Simulation summary

| crystal | space group | system | theory | remark | Tr(Δρ_0)/(3c) (c → 0) [μΩ cm per at.%] |
|---|---|---|---|---|---|
| CuAl2 | No. 140 | Sb at the Al position | RPBE + defect scattering theory | not checked against measurements | 2.29 |